Calculated properties

HSE06 predicts that the CoPdNi2 (11-20) surface (P-6m2, hexagonal) (6.4 Å thick layer) has a computed band gap E_g of 0.00 eV.
r²SCAN gives a neutral Al-on-Fe antisite defect in FeGaAl (I4mm, tetragonal) (27-atom supercell, referenced to the pure elements) (remark: doubtful: the cell, or its vacuum, may be too small for this result) a ΔE_f of 1.31 eV.
r²SCAN gives Zr4CuN2 (P21/m, monoclinic) a DOS within ~0.4 eV of E_F of 0.462 states/eV per atom.
MS-PBEl gives SrMg8Zn4 (C2/m, monoclinic) (remark: doubtful) a DOS within ~0.4 eV of E_F of 0.378 states/eV per atom.
r²SCAN predicts that Si substituting for Al in TaPt6Al (P4/mmm, tetragonal) (substituted fraction x = 1/4) has a DOS within ~0.4 eV of E_F of 0.327 states/eV per atom.
r2SCAN+D4 gives Cs4HClBr2 (P2/m, monoclinic) a computed largest spacing between adjacent energy levels near the Fermi level of 3.703 eV and a computed HOMO-LUMO energy gap ΔE_HL of 3.703 eV.
r²SCAN gives the Ga5As4Sb (100) surface (I-4, tetragonal) (18.2 Å thick layer) an average nearest-neighbour interatomic distance of 2.480 angstrom, a slab thickness between the outermost nuclei of 17.28 angstrom and a minimum distance between any two atoms of 2.416 angstrom.
r2SCAN+D3(BJ) predicts that Te substituting for S (site 2 of 2) in TaS2 (R-3m) (1 in 16) has a DOS within ~0.4 eV of E_F of 0.446 states/eV per atom.